First-principles data

1. reaction SiH3CH3* → CH3* + SiH3* on Si-terminated PtSi(011) (axes b < a < c) precovered with 15.8 Si per nm², slab cell with a surface area of 1.58 nm²: rev-vdW-DF2 (remark: this method missed its lab check on clean surfaces' barriers; the surface itself rearranges; the layer rearranges into a lower form than its reference; the search may have missed a lower arrangement of the layer) ETS − E(separately adsorbed products) 3.09 eV
2. reaction HCHO* → HCO* + H* on Ru(0001) precovered with 1.3 DMPD per nm², 1.59 nm² cell, dmpd: 2,4-dimethylpentadienyl: r²SCAN+rVV10//rev-vdW-DF2 (remark: the same calculation in rev-vdW-DF2 missed its lab check on clean surfaces' barriers; an adsorbed state may be short-lived) ETS − E(separately adsorbed products) 0.64 eV
3. conversion of surface-bound O2 to 2 O adatoms on the Rh(211) facet with an EtCp surface density of 1.7 per nm², slab cell with a surface area of 1.78 nm²: r²SCAN+rVV10//rev-vdW-DF2 (remark: the same calculation in rev-vdW-DF2 missed its lab check on clean surfaces' barriers; the slab's lower magnetic state isn't used) ETS − E(separately adsorbed products) 3.02 eV
4. N(CH3)2* → CH3NCH2* + H* on Si-precovered Co/Si-terminated CoSi(100) (12.8 Si/nm²), slab cell with a surface area of 1.17 nm²: RPBE//rev-vdW-DF2 (remark: the surface itself rearranges; the barrier may be too high, as the path starts above the reactants' lowest state) ETS − E(separately adsorbed products) 1.32 eV
5. reaction AlH(CH3)2* → AlH(CH3)* + CH3* on Al-terminated Al3Ta(110) precovered with 3.6 N(CH3)2 per nm², slab cell with a surface area of 1.4 nm²: r²SCAN+rVV10//rev-vdW-DF2 (remark: the same calculation in rev-vdW-DF2 missed its lab check on clean surfaces' barriers; an adsorbed state may be short-lived; the layer rearranges into a higher form than its reference, and a lower one may exist; only an estimate, as no saddle converged) ETS − E(separately adsorbed products) 0.74 eV
6. Ir(CO)* → Ir* + CO* (IrAl(110), Al/Ir-terminated, precovered with 6.8 Al(CH3) nm⁻²), slab cell with a surface area of 1.02 nm²: rev-vdW-DF2 (remark: this method missed its lab check on clean surfaces' barriers; the layer rearranges into a higher form than its reference, and a lower one may exist; the barrier may be too high, as the path starts above the reactants' lowest state) ETS − E(separately adsorbed products) 0.95 eV
7. decomposition of SiH3Cl* to SiH3* + Cl* over Ni/Si-terminated NiSi(111) in the presence of coadsorbed PF3 (2.6 nm⁻²), slab cell with a surface area of 1.16 nm²: optB88-vdW//rev-vdW-DF2 (remark: the same calculation in rev-vdW-DF2 missed its lab check on clean surfaces' barriers) ETS − E(separately adsorbed products) 2.02 eV
8. step NH3* + F* → NH2* + HF* on Ir(211) with a preadsorbed F coverage of 12.8 nm⁻², slab cell with a surface area of 1.09 nm²: RPBE//rev-vdW-DF2 (remark: the layer rearranges into a higher form than its reference, and a lower one may exist; an adsorbed state may be short-lived) ETS − E(separately adsorbed products) 0.38 eV